{"compound": "Zn4N2Te", "space_group": "R3", "method": "DFT-r2SCAN", "magnetic moment [μB/atom]": 0.0}